Computed values

rocksalt BaO [Fm-3m, cubic] was studied in HSE06 with spin-orbit coupling, where its theoretical electronic band gap equals 3.28 eV. When BaO (Fm-3m) is measured, the band gap is 4.0 eV (rocksalt).
BiMg4Al3Cr4S16 [P2/m, monoclinic] was studied in r2SCAN meta-GGA, where its calculated density equals 3.35 g/cm³, its E_hull (compound itself excluded from the hull) equals 34 meV/atom and its cohesive energy E_c equals 4.11 eV per atom.
Ca6TiO8 [Fm-3m] was studied in HSE06 hybrid DFT, where its minimum anti-site pair energy equals 2.25 eV.
In2(CN2)3 [R-3c, rhombohedral] was studied in r2SCAN+rVV10, where its theoretical electronic band gap equals 2.63 eV.
Th2S3-type Ti2O3 [Pnma] was studied in HSEsol, where its ΔH_f equals -3.15 eV per atom. Experimentally, Ti2O3 (R-3c) has a formation enthalpy of -1520.8 kJ/mol (298 K).
spinel CoGa2O4 (gap: HSE06, wavelength: 589, thickness: 500) was studied in r2SCAN with independent particles and HSE06's gap, where absorption reaches 1 per μm (remark: by direct transitions alone, 0.49 eV above the indirect gap), where its absorption onset (α = 1 μm⁻¹) equals 4.06 eV.
Within r2SCAN meta-GGA, AlCr4Te8 [F-43m, cubic] is found to have a theoretical electronic band gap of 0.00 eV.
Within r2SCAN meta-GGA, the (1 0 1) face of Fe8Co [I4/mmm, tetragonal] is found to have a surface energy σ of 2.62 J m-2.